Computed values

| Compound | Space group | Method | Remark | Result |
|---|---|---|---|---|
| tantalum molybdenum carbide (TaMoC) | C2/m | r²SCAN | metallic, and in good metals electrons carry most of the heat | Pugh's ratio B/G 1.79; longitudinal sound velocity 6.24 km s⁻¹; transverse sound velocity 3.53 km s⁻¹; Debye velocity 3.92 km s⁻¹; Debye temperature θ_D 495 K; theoretical minimum κ_L 1.3 W/(m K) |
| scandium magnesium hafnium arsenide (Sc2MgHfAs4) | P2/m | r²SCAN | - | C46 15.4 GPa |